Computed values

1. InGaZnO₄ in a low-density amorphous state at 5.53 g/cm³, O atom (bonded to 2 In, 1 Ga and 1 Zn; 3.64 Å from the defect) at interstitial H (charge -1; as a hydroxyl; nearest metals Zn at 2.4 Å, Ga at 2.4 Å, Ga at 2.5 Å, Ga at 2.6 Å and In at 2.7 Å): r²SCAN (remark: not checked against measurements; a learned potential made the glass; metals trap two of the electrons, and in HSE06 such forms are almost never as stable as charge +1; includes a lasting rearrangement of the glass; without the cell's charged background, about 0.2 eV higher per unit of positive charge; with the core hole its sign may differ) initial-state O 1s core-level binding energy shift relative to the O average in the defect-free film 0.54 eV, defect-induced initial-state shift in the O 1s binding energy of the same atom -0.16 eV
2. amorphous In-Zn oxide (In:Zn = 1:1), O atom (bonded to 3 In and 1 Zn; 3.83 Å from the defect) (the higher in shift of 2 such) at an O vacancy (charge +2; the missing O was bonded to 4 In; nearest metals In at 1.8 Å, In at 2.3 Å, In at 2.7 Å, In at 2.7 Å and In at 3.4 Å): r²SCAN (remark: not checked against measurements; a learned potential made the glass; the structure isn't a minimum in HSE06; includes a lasting rearrangement of the glass; without the cell's charged background, about 0.2 eV higher per unit of positive charge; with the core hole its sign may differ) initial-state O 1s core-level binding energy shift relative to the O average in the defect-free film 0.67 eV, defect-induced initial-state shift in the O 1s binding energy of the same atom 0.36 eV
3. amorphous indium gallium zinc oxide with an atomic ratio of In:Ga:Zn = 2:1:1, O atom (neighbours Zn at 1.92 Å (which has 4 O), In at 2.03 Å (6 O), In at 2.13 Å (6 O); 3.4 Å from the defect) at an O vacancy (charge 0; the missing O was bonded to 2 In and 2 Zn; nearest metals In at 1.3 Å, In at 1.8 Å, Zn at 2.3 Å, Zn at 2.7 Å and Ga at 3.5 Å): r²SCAN (remark: not checked against measurements; a learned potential made the glass; includes a lasting rearrangement of the glass; with the core hole its sign may differ) initial-state O 1s core-level binding energy shift relative to the O average in the defect-free film -0.71 eV, defect-induced initial-state shift in the O 1s binding energy of the same atom -0.51 eV
4. amorphous In-Ga-Zn oxide (In:Ga:Zn = 3:1:1), O atom (bonded to 1 In, 1 Ga and 1 Zn; 3.24 Å from the defect) at an O vacancy holding one H (charge -1; as H on metal; the missing O was bonded to 2 In and 1 Zn; nearest metals Ga at 1.1 Å, Zn at 1.8 Å, Zn at 2.0 Å, In at 3.3 Å and Zn at 3.4 Å): r²SCAN (remark: not checked against measurements; a learned potential made the glass; it may ionize in a larger cell; metals trap two of the electrons, and in HSE06 such forms are almost never as stable as charge +1; without the cell's charged background, about 0.2 eV higher per unit of positive charge; with the core hole its sign may differ) initial-state O 1s core-level binding energy shift relative to the O average in the defect-free film -0.09 eV, defect-induced initial-state shift in the O 1s binding energy of the same atom 0.01 eV
5. amorphous InGaO_x (In/Ga = 1/1), O atom (bonded to 2 In and 1 Ga; 2.77 Å from the defect) at interstitial H (charge -1; as H on metal; nearest metals Ga at 1.6 Å, Ga at 2.5 Å, Ga at 2.5 Å, In at 2.9 Å and Ga at 3.2 Å): r²SCAN (remark: not checked against measurements; a learned potential made the glass; usually not the lowest form at this charge; without the cell's charged background, about 0.2 eV higher per unit of positive charge; with the core hole its sign may differ) initial-state O 1s core-level binding energy shift relative to the O average in the defect-free film -0.23 eV, defect-induced initial-state shift in the O 1s binding energy of the same atom 0.00 eV
6. amorphous GaZnO_x (Ga/Zn = 5/1), O atom (bonded to 3 Ga; 2.95 Å from the defect) at interstitial H (charge -1; as a hydroxyl; nearest metals Ga at 2.5 Å, Ga at 2.6 Å, Ga at 2.6 Å, Ga at 2.7 Å and Ga at 2.8 Å): r²SCAN (remark: not checked against measurements; a learned potential made the glass; metals trap two of the electrons, and in HSE06 such forms are almost never as stable as charge +1; without the cell's charged background, about 0.2 eV higher per unit of positive charge; with the core hole its sign may differ) initial-state O 1s core-level binding energy shift relative to the O average in the defect-free film 0.70 eV, defect-induced initial-state shift in the O 1s binding energy of the same atom 0.57 eV
7. amorphous indium gallium zinc oxide with an atomic ratio of In:Ga:Zn = 1:1:2, O atom (bonded to 2 In and 2 Zn; 3.28 Å from the defect) at an O vacancy (charge 0; the missing O was bonded to 1 Ga and 2 Zn; nearest metals Ga at 1.5 Å, Zn at 1.6 Å, Zn at 2.0 Å, Zn at 3.5 Å and Zn at 3.6 Å): r²SCAN (remark: not checked against measurements; a learned potential made the glass; with the core hole its sign may differ) initial-state O 1s core-level binding energy shift relative to the O average in the defect-free film -0.42 eV, defect-induced initial-state shift in the O 1s binding energy of the same atom 0.15 eV
8. amorphous In-Ga-Zn oxide (In:Ga:Zn = 4:2:3), O atom (bonded to 4 In; 3.86 Å from the defect) at an O vacancy (charge +2; the missing O was bonded to 1 In, 1 Ga and 2 Zn; nearest metals Zn at 2.1 Å, In at 2.5 Å, Ga at 2.6 Å, Zn at 2.7 Å and Zn at 3.5 Å): r²SCAN (remark: not checked against measurements; a learned potential made the glass; includes a lasting rearrangement of the glass; without the cell's charged background, about 0.2 eV higher per unit of positive charge; with the core hole its sign may differ) initial-state O 1s core-level binding energy shift relative to the O average in the defect-free film -0.46 eV, defect-induced initial-state shift in the O 1s binding energy of the same atom 0.00 eV
9. amorphous indium gallium zinc oxide with an atomic ratio of In:Ga:Zn = 1:1:4, O atom (bonded to 2 In and 1 Zn; 3.00 Å from the defect) at an O vacancy (charge +2; the missing O was bonded to 1 In and 3 Zn; nearest metals In at 2.0 Å, Zn at 2.4 Å, Zn at 2.4 Å, Zn at 2.5 Å and Zn at 3.1 Å): r²SCAN (remark: not checked against measurements; a learned potential made the glass; without the cell's charged background, about 0.2 eV higher per unit of positive charge; with the core hole its sign may differ) initial-state O 1s core-level binding energy shift relative to the O average in the defect-free film -0.18 eV, defect-induced initial-state shift in the O 1s binding energy of the same atom 0.07 eV
10. amorphous In-Ga-Zn oxide (In:Ga:Zn = 10:1:1), O atom (bonded to 2 In, 1 Ga and 1 Zn; to 2 In and 1 Ga without the defect; 2.51 Å from the defect) at an O vacancy holding two H (charge +2; as one H on metal and a hydroxyl; the missing O was bonded to 2 In, 1 Ga and 1 Zn; nearest metals In at 2.1 Å, Zn at 2.2 Å, In at 2.2 Å, Ga at 2.4 Å and Ga at 3.7 Å): r²SCAN (remark: not checked against measurements; a learned potential made the glass; without the cell's charged background, about 0.2 eV higher per unit of positive charge; with the core hole its sign may differ) initial-state O 1s core-level binding energy shift relative to the O average in the defect-free film 0.81 eV, defect-induced initial-state shift in the O 1s binding energy of the same atom 0.71 eV
11. amorphous indium gallium zinc oxide with an atomic ratio of In:Ga:Zn = 3:2:1, O atom (neighbours Zn at 1.99 Å (which has 4 O), In at 2.16 Å (5 O), In at 2.17 Å (6 O), In at 2.46 Å (3 O); 2.4 Å from the defect) at an O vacancy (charge 0; the missing O was bonded to 3 In and 1 Ga; nearest metals In at 1.4 Å, Ga at 2.1 Å, In at 2.3 Å, In at 2.6 Å and Zn at 3.3 Å): r²SCAN (remark: not checked against measurements; a learned potential made the glass; it may ionize in a larger cell; with the core hole its sign may differ) initial-state O 1s core-level binding energy shift relative to the O average in the defect-free film 0.51 eV, defect-induced initial-state shift in the O 1s binding energy of the same atom 0.80 eV
12. amorphous InZnO_x (In/Zn = 2/1), O atom (bonded to 4 In; 2.67 Å from the defect) at an O vacancy (charge 0; the missing O was bonded to 3 In; nearest metals In at 1.7 Å, In at 1.8 Å, In at 2.8 Å, In at 3.3 Å and In at 3.7 Å): r²SCAN (remark: not checked against measurements; a learned potential made the glass; with the core hole its sign may differ) initial-state O 1s core-level binding energy shift relative to the O average in the defect-free film 0.57 eV, defect-induced initial-state shift in the O 1s binding energy of the same atom -0.12 eV
13. amorphous InGaO_x (In/Ga = 1/5), O atom (bonded to 1 In and 2 Ga; to 2 In and 2 Ga without the defect; 3.48 Å from the defect) at an O vacancy holding two H (charge +2; as one H on metal and a hydroxyl; the missing O was bonded to 1 In and 3 Ga; nearest metals Ga at 1.9 Å, Ga at 2.2 Å, Ga at 2.3 Å, In at 2.5 Å and Ga at 3.6 Å): r²SCAN (remark: not checked against measurements; a learned potential made the glass; without the cell's charged background, about 0.2 eV higher per unit of positive charge; with the core hole its sign may differ) initial-state O 1s core-level binding energy shift relative to the O average in the defect-free film 0.71 eV, defect-induced initial-state shift in the O 1s binding energy of the same atom 0.53 eV
14. amorphous In-Ga oxide (In:Ga = 1:2), O atom (bonded to 1 In and 2 Ga; 3.95 Å from the defect) at an O vacancy (charge 0; the missing O was bonded to 1 In and 3 Ga; nearest metals In at 1.8 Å, Ga at 1.9 Å, Ga at 2.3 Å, Ga at 2.3 Å and Ga at 3.2 Å): r²SCAN (remark: not checked against measurements; a learned potential made the glass; with the core hole its sign may differ) initial-state O 1s core-level binding energy shift relative to the O average in the defect-free film -0.31 eV, defect-induced initial-state shift in the O 1s binding energy of the same atom -0.21 eV